Simulation summary

CdCl2-type CdBr₂
functional: HSE06@PBE
calculated band gap: 3.80 eV
observed: band gap = 4.47 eV

beta-Ga₂O₃, biaxial ε∥ = +4.5%, (001) plane
functional: PBE+D3(BJ)
calculated band gap: 1.27 eV
observed: unstrained Ga2O3 (C2/m): band gap = 4.9 eV (bulk)

GeIn3SbSe7 (space group P3m1)
functional: GLLB-SC
calculated band gap: 0.53 eV

ilmenite-type LiNbO3 (space group R-3), at 12 GPa
functional: WC
calculated band gap: 3.74 eV
observed: LiNbO3 (R3c) at ambient pressure: optical gap = 3.8 eV (single crystal, approximate, absorption edge at 330 nm)

SnGa₄Se₇ (space group Pc), uniaxial ε_[001] = +1%, ε⊥ = 0
functional: HSE06@PBE
calculated band gap: 2.45 eV
observed: unstrained SnGa4Se7 (monoclinic, Pc): band gap = 2.55 eV (single crystal)

LuScO₂Br₂ (space group P4mm), ε_biax = -3.6% in the (001) plane, all other strains zero
functional: DFT (PBEsol)
calculated band gap: 3.57 eV

CdZnTe₂ (space group P4̄m2)
functional: HSE06@PBE
calculated band gap: 1.45 eV

Ga4Se3S (space group P3m1), +1.8% shear strain between [11-20] and [0001]
functional: HSE06@PBE
calculated band gap: 1.64 eV

Cd₂MgSe₃ (space group I4̄m2)
functional: hybrid DFT (HSE06)
calculated band gap: 2.19 eV

CdZnCl₂Br₂ (space group Cm)
functional: HSE06@PBE
calculated band gap: 4.26 eV

Hg (space group I4/mmm)
functional: optB88-vdW
calculated band gap: 0.00 eV
observed: Hg (solid, R-3m): band gap = 0 eV (a metal, no gap)

Zr₃Ag₃Zn₂ (space group Pmm2)
functional: DFT (LDA)
calculated band gap: 0.00 eV

BaSrTi₂O₆ (space group Fm3̄m), -2% uniaxial strain parallel to [001]
functional: DFT (PBE)
calculated band gap: 1.72 eV
observed: Ba0.5Sr0.5TiO3 (alloy, Pm-3m): optical gap = 3.2 eV (film, spin-coated at 8000 rpm on Si, annealed at 850 C, Tauc plot from reflectance)

Ga₄Al₂P₃Sb₃ (space group P4̄m2), +1.2% uniaxial strain parallel to [110]
functional: HSE06@PBE
calculated band gap: 0.83 eV

wurtzite LiCl
functional: HSE06@PBE
calculated band gap: 7.30 eV
observed: LiCl (rock salt, Fm-3m): band gap = 9.4 eV (mostly low-temperature values)

ScInN₂ (space group R3̄m), biaxial ε∥ = +1%, (101̄0) plane
functional: DFT (PBEsol)
calculated band gap: 1.72 eV

SnCaHf₂O₆ (space group Amm2)
functional: HSE06@PBE
calculated band gap: 4.36 eV

wurtzite SiC, biaxial ε∥ = +1.5%, (0001) plane
functional: GW (G0W0 from PBE)
calculated band gap: 3.27 eV
observed: unstrained SiC (2H, P63mc): band gap = 3.3 eV (298 K, indirect, approximate)

Ag₂Nb₃S₆Te (space group Amm2)
functional: r2SCAN+rVV10
calculated band gap: 0.00 eV

InGa₂AsSb₂ (space group I4̄m2), uniaxial ε_[100] = +1%, ε⊥ = 0
functional: MS2
calculated band gap: 0.00 eV

Ta3Mo5 (space group Pmmm), -3% biaxial strain in the (010) plane
functional: DFT (r2SCAN)
calculated band gap: 0.00 eV

hexagonal WO₃ (space group P6/mmm), pressurized to 15 GPa
functional: PBE0@PBE
calculated band gap: 2.93 eV
observed: WO3 (hexagonal, P6/mmm): optical gap = 3.17 eV (nanostructure, hydrothermal nanosheet film grown with 20% ethanol, UV-Vis Tauc plot)

GeSiO₄ (space group C2), biaxial ε∥ = +1.6%, (001) plane
functional: PBE0@PBE
calculated band gap: 7.03 eV

Cs2FCl (space group R-3m), -1.2% biaxial strain in the (0001) plane
functional: HSE06@PBE
calculated band gap: 6.31 eV

wurtzite CdSe (space group P63mc), +1% uniaxial strain along [0001], other dimensions held
functional: HSE06@PBE
calculated band gap: 1.26 eV
observed: unstrained CdSe (hexagonal, P63mc): band gap = 1.74 eV

Sb₄Se₃Te₃, atomically thin sheet, uniaxial ε = +2.25% along the shortest lattice translation
functional: DFT (PBEsol)
calculated band gap: 0.42 eV

InAuS3 (space group C2/c)
functional: DFT (PBE)
calculated band gap: 0.53 eV

RuPdNi₂Si₂Ge₂ (space group Pm)
functional: DFT (LDA)
calculated band gap: 0.00 eV

InSc₅N₆ (space group Cm), using the InGa₅N₆ cell parameters
functional: DFT (r2SCAN)
remark: doubtful: a control may not isolate what it is meant to, or may not be quite as described
calculated band gap: 0.75 eV

NaLiCl₂ (space group P4/mmm)
functional: DFT (PBEsol)
calculated band gap: 5.24 eV

InAlN2 (space group R3m), at 8 GPa
functional: HSE06@PBE
calculated band gap: 2.06 eV
observed: Al0.5In0.5N (alloy, wurtzite, P63mc): optical gap = 2.56 eV (film, sputtered on sapphire, degenerate n-type 10^20-10^21 cm-3, Burstein-Moss shifted)

GaAlNP (space group P6̄m2)
functional: DFT (r2SCAN)
calculated band gap: 0.00 eV